[HSE06 on r2SCAN geometries] Bi-substituted 4H-SiC (P63mc, 2.78% of C atoms replaced, dopant density 1.3×10²¹ cm⁻³), periodic array of neutral dopants, site beside 4 Si (hexagonal), at the undoped r2SCAN lattice, site symmetry 3m, no spin-orbit coupling (remark: not checked against measurements; another form is close in energy, and other methods may prefer it; dopant states pin the Fermi level, so the carrier count is an estimate; the valence band edge is ill-defined): computed mean energy of the lowest majority-spin impurity band in the gap (above the valence band edge) = 0.31 eV, computed bottom of the lowest majority-spin impurity band in the gap (above the valence band edge) = 0.09 eV, computed top of the lowest majority-spin impurity band in the gap (above the valence band edge) = 0.98 eV, occupied fraction of the lowest majority-spin defect band in the energy gap = 100 %, share on Bi of the lowest majority-spin impurity band in the gap = 28 %, share on Bi's neighbors of the lowest majority-spin impurity band in the gap = 15 %
[TASK on r2SCAN geometries] SiC (polytype 3C, space group F-43m, dopant In, C-site dopant occupancy 3.12%, concentration 1.5×10²¹ cm⁻³), periodic array of neutral dopants, at the undoped r2SCAN lattice, no spin-orbit coupling (remark: not checked against measurements): computed mean energy of the lowest majority-spin impurity band in the gap (above the valence band edge) = 1.40 eV, computed bottom of the lowest majority-spin impurity band in the gap (above the valence band edge) = 1.25 eV, computed top of the lowest majority-spin impurity band in the gap (above the valence band edge) = 1.92 eV, occupied fraction of the lowest majority-spin defect band in the energy gap = 100 %, share on In of the lowest majority-spin impurity band in the gap = 32 %, share on In's neighbors of the lowest majority-spin impurity band in the gap = 26 %
[LAK on r2SCAN geometries] β-Ga2O3 (space group C2/m) doped with 9.5×10²⁰ cm⁻³ Mo substituting for 2.5% of the Ga, periodic array of neutral dopants, site beside 6 O, at the undoped r2SCAN lattice, no spin-orbit coupling (remark: not checked against measurements): computed mean energy of the lowest majority-spin impurity band in the gap (above the valence band edge) = 2.21 eV, computed bottom of the lowest majority-spin impurity band in the gap (above the valence band edge) = 2.20 eV, computed top of the lowest majority-spin impurity band in the gap (above the valence band edge) = 2.22 eV, occupied fraction of the lowest majority-spin defect band in the energy gap = 100 %, share on Mo of the lowest majority-spin impurity band in the gap = 82 %, share on Mo's neighbors of the lowest majority-spin impurity band in the gap = 9 %